Within r²SCAN, a Ga<sub>2</sub>I<sub>3</sub>(100) slab (space group P2<sub>1</sub>/c) (12.8 Å film) is found to have an ionization energy of 5.81 eV.
Within HSE, a Sc<sub>4</sub>Ag<sub>2</sub>CuAl(11-20) slab (space group R-3m) (4.7 Å film) is found to have a calculated band gap E<sub>g</sub> of 0.00 eV.
NiInSn (space group F-43m) was studied in DFT-LDA (remark: doubtful: it includes the strain energy of another functional's geometry), where its energy relative to the composition-weighted average of NiSn<sub>2</sub> and NiIn<sub>2</sub> in their Fm-3m forms equals -33.03 meV atom⁻¹.
Within PBEsol+U+SOC, cesium uranium bromide (Cs₂UBr₆) (space group Fm3̄m, #225) is found to have a net magnetization of 0.17 μ_B/atom.
Within r²SCAN, a neutral Sn-on-As antisite (site 1 of 2) in Sn2AsTe (space group P-3m1) (36-atom cell) is found to have an average outward displacement of the defect's nearest neighbors of 0.126 angstrom and a maximum displacement of a host atom from its unrelaxed position of 0.128 angstrom.
Within optB88-vdW, a neutral vacancy on the P sublattice (V<sub>P</sub>) (site 3 of 7) in Ga<sub>5</sub>Al<sub>2</sub>P<sub>7</sub> (space group R3m) (42-atom cell) (remark: doubtful: the moment doesn't fit the electron count, so bands are partly filled on this k-mesh) is found to have a calculated largest gap near E<sub>F</sub> of 0.600 eV and a calculated gap between the highest occupied and lowest unoccupied levels of 0.000 eV.
Within optB88-vdW, a 2D sheet of TiSTe (space group R-3m) (3 layers) is found to have a N(E) within ~0.2 eV of E<sub>F</sub> of 0.441 states/eV per atom.
A neutral Rb-on-K antisite in Rb3KAu2Sb2 (space group Pm) (32-atom cell) was studied in vdW-DF2, where its calculated largest gap near E<sub>F</sub> equals 1.036 eV and its calculated gap between the highest occupied and lowest unoccupied levels equals 1.036 eV.
Sb at the Si position (Sb<sub>Si</sub>) (site 3 of 5) in Si<sub>5</sub>C (space group P2/m) (1 in 20) was studied in DFT-LDA (remark: doubtful: it includes the strain energy of another functional's geometry), where its substitutional energy equals 0.87 eV.
Sb at the Hg position (Sb<sub>Hg</sub>) in ordered Cd<sub>0.5</sub>Hg<sub>0.5</sub>Te (space group P3m1) (1 in 9) was studied in HSE (remark: doubtful: it includes the strain energy of another functional's geometry), where its substitutional energy equals 2.00 eV.
Within HSE, a Mo<sub>2</sub>AsS<sub>2</sub>(010) slab (space group P2<sub>1</sub>/m) (6.3 Å film) is found to have an electron work function of 4.88 eV.
Al at the Sn position (Al<sub>Sn</sub>) in La<sub>9</sub>ScSn<sub>2</sub> (space group P4/mmm) (1 in 4) was studied in r²SCAN, where its N(E) within ~0.4 eV of E<sub>F</sub> equals 1.263 states/eV per atom.